F-43m ZnSe host with chlorine incorporated at 3.12% of the selenium lattice positions (6.9×10²⁰ cm⁻³), periodically doped with neutral impurities, r2SCAN cell parameters from before doping, excluding SOC by TASK on r2SCAN geometries (remark: not checked against measurements) => rms electron–defect scattering matrix element of the dopant multiplied by supercell volume Ω, for q = 0.55 Å⁻¹ at 1.38 eV from the conduction band edge 14 eV Å³
rutile GeO2:Ta (P42/mnm) with Ta_Ge on 2.08% of Ge sites, 7.5×10²⁰ cm⁻³, periodically doped with neutral impurities, r2SCAN cell parameters from before doping, excluding SOC by r²SCAN (remark: not checked against measurements; dopant states pin the Fermi level, so the carrier count is an estimate) => rms electron–defect scattering matrix element of the dopant multiplied by supercell volume Ω, for q = 0.62 Å⁻¹ at 1.07 eV from the conduction band edge 16 eV Å³
Zn2SnO4 (P4122) with In on 3.12% of the Zn sites (7.7×10²⁰ cm⁻³), periodic array of neutral dopants, site beside 6 O, at the undoped r2SCAN lattice, site symmetry 2, no spin-orbit coupling by r²SCAN (remark: not checked against measurements; another form is close in energy, and other methods may prefer it) => rms electron–defect scattering matrix element of the dopant multiplied by supercell volume Ω, for q = 0.63 Å⁻¹ at 1.11 eV from the conduction band edge 62 eV Å³
MgZnO2 (Pmc21) with Ga on 12.5% of the Zn sites (2.6×10²¹ cm⁻³), ordered alloy, periodic array of neutral dopants, at the undoped r2SCAN lattice, no spin-orbit coupling by TASK on r2SCAN geometries (remark: not checked against measurements) => rms electron–defect scattering matrix element of the dopant multiplied by supercell volume Ω, for q = 0.96 Å⁻¹ at 1.88 eV from the conduction band edge 29 eV Å³
InGaZnO4:La (R3m) at a doping concentration of 7.7×10²⁰ cm⁻³ (6.25% of Zn replaced), Ga and Zn on separate crystal planes, periodically arranged neutral dopants, cell fixed to the undoped r2SCAN one, spin-orbit interaction omitted by LAK on r2SCAN geometries (remark: not checked against measurements) => rms electron–defect scattering matrix element of the dopant multiplied by supercell volume Ω, for q = 0.60 Å⁻¹ at 1.09 eV from the conduction band edge 11 eV Å³
3C polytype of SiC (F-43m) with oxygen substituting for 3.12% of the carbon at a dopant density of 1.5×10²¹ cm⁻³, periodic impurity array (q = 0), undoped r2SCAN latt. params., site sym. 3m, w/o SOC by r²SCAN (remark: not checked against measurements; another form is close in energy, and other methods may prefer it) => rms electron–defect scattering matrix element of the dopant multiplied by supercell volume Ω, for q = 1.44 Å⁻¹ at 0.00 eV from the conduction band edge 140 eV Å³
InN (P63mc) with Se on 6.25% of the N sites (2.0×10²¹ cm⁻³), periodic array of neutral dopants, at the undoped r2SCAN lattice, no spin-orbit coupling by LAK on r2SCAN geometries (remark: not checked against measurements) => rms electron–defect scattering matrix element of the dopant multiplied by supercell volume Ω, for q = 0.55 Å⁻¹ at 1.44 eV from the conduction band edge 42 eV Å³
4H-SiC (P63mc) with Pb on 2.78% of the Si sites (1.3×10²¹ cm⁻³), periodic array of neutral dopants, site beside 4 C (hexagonal), at the undoped r2SCAN lattice, site symmetry 3m, no spin-orbit coupling by HSE06 on r2SCAN geometries (remark: not checked against measurements; another form is close in energy, and other methods may prefer it) => rms electron–defect scattering matrix element of the dopant multiplied by supercell volume Ω, for q = 0.79 Å⁻¹ at 0.40 eV from the conduction band edge 17 eV Å³
2H-stacked MoS2 (P63/mmc) in which oxygen substitutes for 2.08% of the sulfur atoms (impurity density 7.7×10²⁰ cm⁻³), layered crystal in bulk form, neutral dopant superlattice, r2SCAN+rVV10 cell parameters of the undoped host, SOC excluded by TASK on r2SCAN+rVV10 geometries (remark: not checked against measurements) => rms electron–defect scattering matrix element of the dopant multiplied by supercell volume Ω, for q = 1.32 Å⁻¹ at 0.00 eV from the conduction band edge 39 eV Å³
2H-stacked WS2 (P63/mmc) in which tellurium substitutes for 2.08% of the sulfur atoms (impurity density 7.7×10²⁰ cm⁻³), layered crystal in bulk form, neutral dopant superlattice, r2SCAN+rVV10 cell parameters of the undoped host, SOC excluded by TASK on r2SCAN+rVV10 geometries (remark: not checked against measurements) => rms electron–defect scattering matrix element of the dopant multiplied by supercell volume Ω, for q = 0.66 Å⁻¹ at 0.00 eV from the conduction band edge 19 eV Å³
F-43m BAs host with silicon incorporated at 1.56% of the boron lattice positions (5.7×10²⁰ cm⁻³), periodically doped with neutral impurities, r2SCAN cell parameters from before doping, excluding SOC by LAK on r2SCAN geometries (remark: not checked against measurements) => rms electron–defect scattering matrix element of the dopant multiplied by supercell volume Ω, for q = 0.66 Å⁻¹ at 0.01 eV from the conduction band edge 25 eV Å³
antimony-doped c-SrTiO3 (Pm-3m) (Sb on 12.5% of Ti sites, 2.1×10²¹ Sb atoms per cm³), periodically doped with neutral impurities, r2SCAN cell parameters from before doping, excluding SOC by r²SCAN (remark: not checked against measurements; forms that distort the whole host were lower) => rms electron–defect scattering matrix element of the dopant multiplied by supercell volume Ω, for q = 0.80 Å⁻¹ at 0.09 eV from the conduction band edge 71 eV Å³
Fd-3m diamond doped to a level of 1.4×10²¹/cm³ by replacing 0.781% of its C with Sn, periodically doped with neutral impurities, r2SCAN cell parameters from before doping, excluding SOC by HSE06 on r2SCAN geometries (remark: not checked against measurements) => rms electron–defect scattering matrix element of the dopant multiplied by supercell volume Ω, for q = 0.88 Å⁻¹ at 0.00 eV from the conduction band edge 15 eV Å³
β-Ga2O3 (C2/m) with S on 1.11% of the O sites (6.3×10²⁰ cm⁻³), periodic array of neutral dopants, site beside 3 Ga (1 of them tetrahedral), at the undoped r2SCAN lattice, no spin-orbit coupling by LAK on r2SCAN geometries (remark: not checked against measurements) => rms electron–defect scattering matrix element of the dopant multiplied by supercell volume Ω, for q = 0.56 Å⁻¹ at 0.92 eV from the conduction band edge 4 eV Å³
hexagonal ZnO (P63mc) with Hf substituting for 6.25% of the Zn atoms (2.6×10²¹ cm⁻³), periodic impurity array (q = 0), undoped r2SCAN latt. params., site sym. 3m, w/o SOC by TASK on r2SCAN geometries (remark: not checked against measurements; another form is close in energy, and other methods may prefer it) => rms electron–defect scattering matrix element of the dopant multiplied by supercell volume Ω, for q = 0.60 Å⁻¹ at 1.05 eV from the conduction band edge 49 eV Å³
InN:S (P6₃mc) with [S] = 8.9×10²⁰ cm⁻³ (2.78% of N sites), periodically doped with neutral impurities, r2SCAN cell parameters from before doping, excluding SOC by HSE06 on r2SCAN geometries (remark: not checked against measurements) => rms electron–defect scattering matrix element of the dopant multiplied by supercell volume Ω, for q = 0.55 Å⁻¹ at 1.44 eV from the conduction band edge 35 eV Å³
β-Ga2O3 (space group C2/m) doped with 6.3×10²⁰ cm⁻³ Ti substituting for 1.67% of the Ga, periodically repeated neutral dopants, site with 6 O neighbors, r2SCAN lattice constants of the pristine host, no SOC by LAK on r2SCAN geometries (remark: not checked against measurements; dopant states pin the Fermi level, so the carrier count is an estimate) => rms electron–defect scattering matrix element of the dopant multiplied by supercell volume Ω, for q = 0.56 Å⁻¹ at 0.92 eV from the conduction band edge 37 eV Å³
GaSb (F-43m) with 6.25% of the Ga atoms replaced by Si (1.1×10²¹ cm⁻³), ordered neutral dopants, r2SCAN+rVV10 lattice parameters of the pristine host, spin-orbit coupling neglected by r²SCAN (remark: not checked against measurements) => rms electron–defect scattering matrix element of the dopant multiplied by supercell volume Ω, for q = 1.03 Å⁻¹ at 0.17 eV from the conduction band edge 47 eV Å³
F-43m CdTe host with bromine incorporated at 3.12% of the tellurium lattice positions (4.5×10²⁰ cm⁻³), ordered neutral dopants, r2SCAN+rVV10 lattice parameters of the pristine host, spin-orbit coupling neglected by TASK on r2SCAN geometries (remark: not checked against measurements) => rms electron–defect scattering matrix element of the dopant multiplied by supercell volume Ω, for q = 0.48 Å⁻¹ at 1.21 eV from the conduction band edge 56 eV Å³
MgZnO2 (Pmc21) with Nb on 6.25% of the Zn sites (1.3×10²¹ cm⁻³), ordered alloy, periodic array of neutral dopants, at the undoped r2SCAN lattice, no spin-orbit coupling by LAK on r2SCAN geometries (remark: not checked against measurements) => rms electron–defect scattering matrix element of the dopant multiplied by supercell volume Ω, for q = 0.74 Å⁻¹ at 1.26 eV from the conduction band edge 39 eV Å³
c-Si (Fd-3m) at a substitutional Mn doping level of 3.9×10²⁰ cm⁻³ (atomic fraction 0.781%), periodically doped with neutral impurities, r2SCAN cell parameters from before doping, excluding SOC by r²SCAN (remark: not checked against measurements) => rms electron–defect scattering matrix element of the dopant multiplied by supercell volume Ω, for q = 0.58 Å⁻¹ at 0.04 eV from the conduction band edge 19 eV Å³
heavily F-doped In2O3 (Ia-3) with 1.04% substitution on the O sublattice (4.8×10²⁰ cm⁻³), periodically doped with neutral impurities, r2SCAN cell parameters from before doping, excluding SOC by r²SCAN (remark: not checked against measurements) => rms electron–defect scattering matrix element of the dopant multiplied by supercell volume Ω, for q = 0.54 Å⁻¹ at 0.99 eV from the conduction band edge 42 eV Å³
F-43m InSb host with gallium incorporated at 3.12% of the indium lattice positions (4.5×10²⁰ cm⁻³), ordered neutral dopants, r2SCAN+rVV10 lattice parameters of the pristine host, spin-orbit coupling neglected by TASK on r2SCAN geometries (remark: not checked against measurements) => rms electron–defect scattering matrix element of the dopant multiplied by supercell volume Ω, for q = 0.83 Å⁻¹ at 0.74 eV from the conduction band edge 90 eV Å³
Fd-3m diamond doped to a level of 2.8×10²¹/cm³ by replacing 1.56% of its C with Sb, periodically doped with neutral impurities, r2SCAN cell parameters from before doping, excluding SOC by r²SCAN (remark: not checked against measurements) => rms electron–defect scattering matrix element of the dopant multiplied by supercell volume Ω, for q = 0.88 Å⁻¹ at 0.00 eV from the conduction band edge 46 eV Å³
GaAlAs2:Te (P-4m2, [Te] = 6.8×10²⁰ cm⁻³, 3.12% of As sites), ordered-alloy model without spin-orbit coupling, periodic arrangement of neutral dopant atoms, undoped bulk r2SCAN cell dimensions by TASK on r2SCAN geometries (remark: not checked against measurements) => rms electron–defect scattering matrix element of the dopant multiplied by supercell volume Ω, for q = 1.11 Å⁻¹ at 0.00 eV from the conduction band edge 16 eV Å³
diamond (Fd-3m) with Sb on 3.12% of the C sites (5.5×10²¹ cm⁻³), periodic array of neutral dopants, at the undoped r2SCAN lattice, no spin-orbit coupling by LAK on r2SCAN geometries (remark: not checked against measurements) => rms electron–defect scattering matrix element of the dopant multiplied by supercell volume Ω, for q = 1.25 Å⁻¹ at 0.34 eV from the conduction band edge 22 eV Å³
F-43m InSb host with sulfur incorporated at 6.25% of the antimony lattice positions (9.0×10²⁰ cm⁻³), ordered neutral dopants, r2SCAN+rVV10 lattice parameters of the pristine host, spin-orbit coupling neglected by HSE06 on r2SCAN geometries (remark: not checked against measurements) => rms electron–defect scattering matrix element of the dopant multiplied by supercell volume Ω, for q = 0.96 Å⁻¹ at 0.72 eV from the conduction band edge 110 eV Å³
heavily Cl-doped In2O3 (Ia-3) with 1.04% substitution on the O sublattice (4.8×10²⁰ cm⁻³), periodically doped with neutral impurities, r2SCAN cell parameters from before doping, excluding SOC by TASK on r2SCAN geometries (remark: not checked against measurements) => rms electron–defect scattering matrix element of the dopant multiplied by supercell volume Ω, for q = 0.54 Å⁻¹ at 0.99 eV from the conduction band edge 26 eV Å³
anatase TiO2 (I41/amd) with Hf at 3.12% of the Ti positions and a dopant density of 9.1 × 10²⁰ /cm³, periodically doped with neutral impurities, r2SCAN cell parameters from before doping, excluding SOC by LAK on r2SCAN geometries (remark: not checked against measurements) => rms electron–defect scattering matrix element of the dopant multiplied by supercell volume Ω, for q = 0.66 Å⁻¹ at 0.12 eV from the conduction band edge 39 eV Å³
cerium-doped c-SrTiO3 (Pm-3m) (Ce on 12.5% of Ti sites, 2.1×10²¹ Ce atoms per cm³), periodically doped with neutral impurities, r2SCAN cell parameters from before doping, excluding SOC by LAK on r2SCAN geometries (remark: not checked against measurements; forms that distort the whole host were lower) => rms electron–defect scattering matrix element of the dopant multiplied by supercell volume Ω, for q = 0.80 Å⁻¹ at 0.09 eV from the conduction band edge 150 eV Å³
AlAs (F-43m) with 6.25% of the As atoms replaced by S (1.4×10²¹ cm⁻³), periodically doped with neutral impurities, r2SCAN cell parameters from before doping, excluding SOC by TASK on r2SCAN geometries (remark: not checked against measurements) => rms electron–defect scattering matrix element of the dopant multiplied by supercell volume Ω, for q = 1.11 Å⁻¹ at 0.00 eV from the conduction band edge 34 eV Å³
GaSb (F-43m) with Se on 6.25% of the Sb sites (1.1×10²¹ cm⁻³), periodic array of neutral dopants, at the undoped r2SCAN+rVV10 lattice, no spin-orbit coupling by r²SCAN (remark: not checked against measurements) => rms electron–defect scattering matrix element of the dopant multiplied by supercell volume Ω, for q = 1.03 Å⁻¹ at 0.17 eV from the conduction band edge 93 eV Å³